Simulation summary

PBEsol gives the (10$\bar{1}$0) Ru$_4$Pt surface in #194 (4.7 Å slab) a density of states within about 0.2 eV of the Fermi level of 1.311 states/eV per atom.